First-principles data

When a defect pair of a S substitutional and the Ni interstitial (S_Si–Ni_i) in silicon (total magnetization (μB): 0 for q = +2, 1 for q = +1) is calculated with HISS (remark: such values missed their lab check), the reorganisation energy λ for q = +2, starting at the q = +1 equilibrium geometry is 0.26 eV, the Huang–Rhys factor S for relaxation in charge state +2 from the geometry of charge state +1 is 16, the ħω_eff, charge state q = +2, along the +2/+1 configuration coordinate is 17 meV, the reorganisation energy λ for q = +1, starting at the q = +2 equilibrium geometry is 0.15 eV, the Huang–Rhys factor S for relaxation in charge state +1 from the geometry of charge state +2 is 11 and the ħω_eff, charge state q = +1, along the +2/+1 configuration coordinate is 13 meV.

We ran r²SCAN+rVV10//rev-vdW-DF2 on ligand dissociation (Ti(CH3C(CH2)CH3)I3* → TiI3* + CH3C(CH2)CH3*) on the Al termination of γ-TiAl(110) (remark: the same calculation in rev-vdW-DF2 missed its lab check; the energy of spin polarization is rev-vdW-DF2's; only an estimate, as no saddle converged; the slab's lower magnetic state isn't used) and found that its activation energy from the adsorbed reactant is 0.28 eV.

We ran RPBE on rescaled rev-vdW-DF2 geometries on substitutional Si at the Al site 2.2 Å below the Al/Rh-terminated RhAl(110) surface (remark: the same calculation in rev-vdW-DF2 missed its lab check on pure metals) and found that its substitutional formation energy E_form (Si supplied by solid silicon, Al removed to solid aluminum) is 0.50 eV and its E_segr from a like site at 4.3 Å depth to this site (negative if exothermic) is -0.24 eV.

When a Si atom (bonded to 4 O at 1.60 to 1.65 Å; 4.8 Å from the defect's centre; 3.0 Å into the amorphous SiO2 from the interface) at interstitial H (charge +1; 4.8 Å into the amorphous SiO2 from the interface) in a stack of SiO2/Si0.5Ge0.5(001) strained to Si is calculated with PBEsol ΔSCF on HSE06 geometries (remark: atoms' shifts narrowly missed their lab check; one small model of the interface; the alloy is an ordered stand-in; the frozen core made Si's shifts 12% too large in test molecules), the Si 2p core-level shift (CLS) referenced to the same atom in the defect-free cell is 0.62 eV, the Si 2p initial-state shift referenced to the same atom without the defect is 0.64 eV and the contribution of final-state screening to the silicon 2p XPS shift compared with the same atom without the defect is -0.02 eV.

We ran r²SCAN+rVV10 on bis(ethylbenzene)molybdenum adsorbed on a full inhibitor layer of acetylacetone (enol) (bound by Hacac + NH2* → C5H7O2* + NH3; 3.4 per nm²) on a-Si3N4 slab terminated by NH2 (4.3 nm⁻²) and NH (4.3 nm⁻²) (simulation cell cross-section 1.16 nm²) (remark: not checked against measurements; one patch of a glass that a learned potential made; the slab has a lower form) and found that its molecular adsorption energy (negative if bound) is -0.85 eV.

We ran r²SCAN + a Boltzmann size-effect model on beta-molybdenum monoboride (space group Cmcm, no. 63) (monocrystalline with (001) top facet, current flow along [100], zero surface specularity) (remark: not checked against measurements; its bulk resistivity comes from a calculation that missed its lab check) and found that its electrical resistivity as a 5 nm thin film at 295 K is 29.3 μΩ cm, its electrical resistivity as a 10 nm thin film at 295 K is 22.7 μΩ cm and its electrical resistivity as a 20 nm thin film at 295 K is 19.3 μΩ cm.

When MoOF4 adsorbed on a full inhibitor layer of bis(dimethylamino)dimethylsilane (bound by SiMe2(NMe2)2 → SiC4H12N* + C2H6N*; 1.1 per nm²) on bare TiN(100) (1.78 nm² cell) is calculated with r²SCAN+rVV10 (remark: its electronic state is in doubt), the closest approach of the molecule's O to any surface Ti atom is 2.02 Å, the closest approach of the molecule's F to any surface Ti atom is 2.02 Å, the closest approach of the molecule's Mo to any surface N atom is 2.10 Å, the z-position of the precursor Mo relative to the top heavy atom of the undisturbed layer is -1.0 Å and the Bader charge of the adsorbate is -1.70 e.

When cyclo[C(CH2CH3)(SiCl3)CHCHCHCH](ads) → cyclo[C(CH2CH3)(SiCl2)CHCHCHCH](ads) + Cl(ads) on the Ni-terminated (100) surface of δ-Ni2Si, indexed with b < a < c is calculated with r²SCAN+rVV10//rev-vdW-DF2 (remark: the same calculation in rev-vdW-DF2 missed its lab check), the activation energy from the adsorbed reactant is 0.76 eV and the Ea,app (from the gas-phase reactant) is -1.53 eV.